Task: estimate the r²SCAN result for La₂ScSn₂ (Immm) (in the La₂ScGe₂ lattice).
Answer: electron-phonon coupling constant λ 0.304 and electrons' mean free path at 300 K 4.750 nm

Q: What does GGA-PBEsol give for Zn₃Ge (Pm-3m) (in the Cu₃Ge lattice)?
A: The electron-phonon coupling constant λ is 0.359 and the electrons' mean free path at 300 K is 18.69 nm.

Task: estimate the r²SCAN result for SrCaAu2 (Amm2).
Answer: electron-phonon coupling constant λ 0.329 and electrons' mean free path at 300 K 10.28 nm

Q: What does GGA-PBEsol give for Mg6ZrSn (Amm2)?
A: The electron-phonon coupling constant λ is 0.401 and the electrons' mean free path at 300 K is 7.810 nm.

Task: estimate the r²SCAN result for TaNb2Mo3Al2 (C2) (remark: doubtful).
Answer: electron-phonon coupling constant λ 0.951 and electrons' mean free path at 300 K 1.425 nm

Task: estimate the r²SCAN result for RuIr₃ (Pmmm).
Answer: electron-phonon coupling constant λ 0.478 and electrons' mean free path at 300 K 7.135 nm

Q: What does r²SCAN give for V₇Ru (Im-3m)?
A: The electron-phonon coupling constant λ is 1.334 and the electrons' mean free path at 300 K is 1.836 nm.

Q: What does GGA-PBEsol give for V₃WSi₂ (Fmm2) (in the Ta₃WSi₂ lattice) (remark: doubtful)?
A: The electron-phonon coupling constant λ is 0.859 and the electrons' mean free path at 300 K is 1.256 nm.

Q: What does r²SCAN give for NbTa₂W₃ (P2/m)?
A: The electron-phonon coupling constant λ is 0.466 and the electrons' mean free path at 300 K is 9.576 nm.

Task: estimate the r²SCAN result for Hf₃TaN₄ (Pmm2).
Answer: electron-phonon coupling constant λ 0.543 and electrons' mean free path at 300 K 5.520 nm

Task: estimate the r²SCAN result for ZrAu (Pmma).
Answer: electron-phonon coupling constant λ 0.826 and electrons' mean free path at 300 K 2.596 nm

Q: What does r²SCAN give for PtRh3 (Cmmm)?
A: The electron-phonon coupling constant λ is 0.449 and the electrons' mean free path at 300 K is 5.855 nm.

Q: What does r²SCAN give for NbVW2 (F-43m) (remark: doubtful: two programs disagree under PBEsol)?
A: The electron-phonon coupling constant λ is 0.444.

Q: What does r²SCAN give for TiTa2W3 (Amm2)?
A: The electron-phonon coupling constant λ is 0.561 and the electrons' mean free path at 300 K is 5.680 nm.

Q: What does r²SCAN give for ScNiCu (Cmcm)?
A: The electron-phonon coupling constant λ is 0.338 and the electrons' mean free path at 300 K is 6.231 nm.

Q: What does r²SCAN give for Zr₃Ag (Pm-3n) (in the Zr₃Zn lattice)?
A: The electron-phonon coupling constant λ is 0.888 and the electrons' mean free path at 300 K is 2.176 nm.